First-principles data

Compound	Space group	Case	Method	Remark	Average DOS within approximately ±0.4 eV of the Fermi level [states/eV per atom]
Nb3WCr8	P3m1	Zr substituting for Nb (next to 12 Cr, 3 Nb and 1 W), 1 in 9	HISS	doubtful: the cell isn't fully relaxed	0.554